{"formula": "Cu1 Mg3 O4", "sg": "Pm-3m, #221", "xc": "DFT (r2SCAN)", "bulk modulus B0 [GPa]": 180}
{"formula": "HfTiSiGe", "sg": "Pmma", "xc": "MACE-MPA-0 (machine-learned potential)", "remark": "doubtful", "bulk modulus B0 [GPa]": 127}
{"formula": "C3 Ge7", "sg": "Imm2, #44", "xc": "SevenNet-l3i5 (machine-learned potential)", "remark": "doubtful: it relaxed to a cell whose proportions differ from the given one's by over 8%", "bulk modulus B0 [GPa]": 85}
{"formula": "bct In", "xc": "DFT (PBE)", "bulk modulus B0 [GPa]": 36, "observed": "bulk modulus = 39.3 GPa (298 K)"}
{"formula": "ordered InSe0.25S0.75", "sg": "P1, #1", "xc": "PET-OMAD-S+D3(BJ) (machine-learned potential)", "bulk modulus B0 [GPa]": 52}
{"formula": "Ga3SbAs2", "sg": "I-4m2", "xc": "DFT (PBE)", "bulk modulus B0 [GPa]": 54}
{"formula": "Be1 S2 Zn1", "sg": "P3m1, #156", "xc": "MACE-MPA-0 (machine-learned potential)", "bulk modulus B0 [GPa]": 79}
{"formula": "Al2 In1 N4 Y1", "sg": "P4/mmm, #123", "case": "cell parameters taken from ScInAl2N4", "xc": "DFT (PBEsol)", "bulk modulus B0 [GPa]": 286}
{"formula": "Pd", "sg": "Fm-3m, #225", "xc": "optB88-vdW", "bulk modulus B0 [GPa]": 174, "observed": "bulk modulus = 182 GPa (293 K)"}
{"formula": "Ga2 In1 Sb3", "sg": "Cmc21, #36", "xc": "SevenNet-l3i5 (machine-learned potential)", "bulk modulus B0 [GPa]": 33}
{"formula": "ordered Mg0.2Zn0.8O", "sg": "Cm, #8", "xc": "MACE-MPA-0 (machine-learned potential)", "bulk modulus B0 [GPa]": 127}
{"formula": "Al1 Te2 Tl1", "sg": "I4/mcm, #140", "xc": "DFT (PBEsol)", "bulk modulus B0 [GPa]": 29}
{"formula": "Hf2TiC3", "sg": "I4/mmm", "xc": "PET-OMat-S (machine-learned potential)", "bulk modulus B0 [GPa]": 232}
{"formula": "BaPTe3", "sg": "P21/c", "xc": "MACE-MPA-0 (machine-learned potential)", "bulk modulus B0 [GPa]": 24}
{"formula": "Al3 As1 Sb2", "sg": "Cc, #9", "xc": "PET-OMat-S (machine-learned potential)", "bulk modulus B0 [GPa]": 54}
{"formula": "ordered Ga0.5Al0.5P0.5Sb0.5", "sg": "Pmm2, #25", "xc": "r2SCAN+D3(BJ)", "bulk modulus B0 [GPa]": 72}
{"formula": "ordered Ga0.2Al0.8As", "sg": "Imm2, #44", "xc": "PET-MAD-S 1.6+D3(BJ) (machine-learned potential)", "bulk modulus B0 [GPa]": 70}
{"formula": "ordered Sc0.25In0.25Al0.5N", "sg": "Ama2, #40", "xc": "PET-OMat-S (machine-learned potential)", "bulk modulus B0 [GPa]": 152}
{"formula": "Co2 Ge6 Mn3 Ru1", "sg": "Cmmm, #65", "xc": "PET-OMat-S (machine-learned potential)", "bulk modulus B0 [GPa]": 144}
{"formula": "Ca3 Pb1 S1", "sg": "Pm-3m, #221", "case": "at 1 GPa", "xc": "PET-OMAD-S (machine-learned potential)", "bulk modulus B0 [GPa]": 40}
{"formula": "Cd1 Fe1 Ni1 Zn1", "sg": "Pmm2, #25", "xc": "MACE-MPA-0 (machine-learned potential)", "bulk modulus B0 [GPa]": 104}
{"formula": "Cd2Zn2SeSTe2", "sg": "P3m1", "xc": "PET-OMat-S (machine-learned potential)", "bulk modulus B0 [GPa]": 45}
{"formula": "In3GaTe4", "sg": "P3m1", "xc": "PET-OMAD-S+D3(BJ) (machine-learned potential)", "bulk modulus B0 [GPa]": 31}
{"formula": "N3 Th2 Zn1", "sg": "Immm, #71", "xc": "MACE-MPA-0 (machine-learned potential)", "bulk modulus B0 [GPa]": 143}
{"formula": "ordered In0.875Al0.125P0.375Sb0.625", "sg": "P3m1, #156", "xc": "PET-OMat-S (machine-learned potential)", "bulk modulus B0 [GPa]": 43}
{"formula": "ordered Zn0.4Hg0.6Se0.2Te0.8", "sg": "Imm2, #44", "xc": "Stillinger-Weber (force field)", "bulk modulus B0 [GPa]": 48}
{"formula": "C1 Mo1 N1 Zr1", "sg": "P4/mmm, #123", "case": "cell parameters taken from HfZrCN", "xc": "DFT (PBEsol)", "bulk modulus B0 [GPa]": 203}
{"formula": "B2 TiCu", "xc": "PET-OMAD-S (machine-learned potential)", "bulk modulus B0 [GPa]": 131}
{"formula": "Mo2 N3 W1", "sg": "P63/mmc, #194", "xc": "PET-OMat-S (machine-learned potential)", "bulk modulus B0 [GPa]": 349}
{"formula": "O2 Ti1", "sg": "P3121, #152", "xc": "rigid-ion Morse (force field)", "bulk modulus B0 [GPa]": 82, "observed": "O2 Ti1 (rutile, P42/mnm): bulk modulus = 210 GPa"}
{"formula": "ordered AgGa1.75Al0.25", "sg": "Amm2, #38", "xc": "PET-OMat-S (machine-learned potential)", "bulk modulus B0 [GPa]": 64}
{"formula": "InGaAlP3", "sg": "P3m1", "xc": "MACE-MPA-0 (machine-learned potential)", "bulk modulus B0 [GPa]": 81}